Computed values

formula	symmetry	case	experiment	method	remark	result
orthorhombic yttrium nickel germanide Y3Ni4Ge4	Immm, orthorhombic	-	-	HSE06	-	formation energy -0.8 eV per atom
MgZn3Se3Te	R3m	-	-	r2SCAN	-	volume 25 Å³ per atom
Cu2SiS4	I-42m	-	-	r2SCAN	-	volume 19 Å³ per atom
trigonal Hf4SnSe6Te4	P3m1, trigonal	-	-	r2SCAN	-	density of states within about 0.4 eV of the Fermi level 0.153 states/eV per atom
Sc3AuGa3Ge2	P-62m	on the lattice of Sc3NiGa3Ge2	-	MACE-MPA-0 (machine-learned potential)	-	elastic constant C44 74.25 GPa; Poisson's ratio (Hill average) 0.347; longitudinal speed of sound in a polycrystal 5.316 km/s; transverse speed of sound in a polycrystal 2.571 km/s; elastic Debye temperature 333.9 K
monoclinic C6H6N2OTe2	P2_1, monoclinic	-	-	MN12-SX	-	calculated smallest direct gap 1.071 eV
rhombohedral Ca4Co3Ir3Pb2 intermetallic	R-3m, rhombohedral	(0001)-plane biaxial strain: +3%	-	LDA	-	magnetic moment 0.3 μB per atom
trigonal AsAl3N2P2	P3m1, trigonal	-	-	PET-OMat-S (machine-learned potential)	-	lowest optical phonon at the zone centre (negative if imaginary) 42.33 cm⁻¹
tetragonal tin selenide SnSe	I4/mmm, tetragonal	same cell size and shape as PbSe	unstrained SnSe (Pnma): refractive index = 3.8 (at 589 nm)	rev-vdW-DF2	-	onset of strong absorption (10 per μm) 0.976 eV; reflectance at 589 nm 57.76 %; refractive index at 589 nm 4.613; extinction coefficient at 589 nm 3.489; refractive index at 193 nm 1.333; extinction coefficient at 193 nm 1.310
monoclinic BClBrI	P2_1/m, monoclinic	(010)-plane biaxial strain: +1%	-	GW (G0W0@HSE06)	-	calculated smallest direct gap 6.818 eV
tetragonal CoAuAgIn intermetallic	I-4m2, tetragonal	6 GPa	-	LDA	-	density of states within about 0.4 eV of the Fermi level 0.788 states/eV per atom; largest spin moment on one atom 0.914 μB
SrCa3O4	Pm-3m	-	-	PBEsol+D3	-	formation energy -3.2 eV per atom
Ta3Ni	Pm-3n	-	-	MACE-MPA-0 (machine-learned potential)	-	shear modulus (Hill average) 84.74 GPa; Young's modulus (Hill average) 218.5 GPa; elastic constant C11 327.3 GPa; elastic constant C12 95.34 GPa; elastic constant C44 68.56 GPa; Poisson's ratio (Hill average) 0.289
orthorhombic ordered Cd0.6Hg0.4Se	Imm2, orthorhombic	-	-	r2SCAN	-	bulk modulus 51 GPa
trigonal iridium cobalt lead oxide IrCoPbO6	P-31m, trigonal	-	-	PBEsol	doubtful	formation energy -0.9 eV per atom
orthorhombic C10H6As4Se4	Fmmm, orthorhombic	-	-	HSE06+D3(BJ)	-	volume 17 Å³ per atom
ZrRhAu	I4mm	-	-	N12	-	formation energy -0.6 eV per atom
cubic Nb6MnTl intermetallic	Pm-3, cubic	-	-	r2SCAN	-	density 9.661 g/cm³; mean distance to the nearest neighbour 2.580 Å; lattice constant a 5.197 Å; mean distance from the Tl site to its 12 nearest neighbours 2.934 Å
orthorhombic TaAu3 intermetallic	Pmmn, orthorhombic	-	-	HISS	-	volume 17 Å³ per atom
orthorhombic Cd3STe2	Imm2, orthorhombic	(001)-plane biaxial strain: -2%	-	DD-RSH-CAM	-	calculated band gap 1.4 eV
Ti3PtSi4	Pm	+0.75% uniaxial strain along [001]	-	PBEsol	-	volume 15 Å³ per atom
tetragonal lanthanum nickel zinc antimonide La2Ni3ZnSb4	P-4m2, tetragonal	-	-	HSE06	-	calculated band gap 0.0 eV
orthorhombic Si2CGe	Cmm2, orthorhombic	under uniaxial strain of +2% in the [001] direction	-	MACE-MPA-0 (machine-learned potential)	-	volume 15 Å³ per atom
PtBi2SnO6	R3	on the lattice of PtIn2SnO6	-	r2SCAN	-	density of states within about 0.2 eV of the Fermi level 0.383 states/eV per atom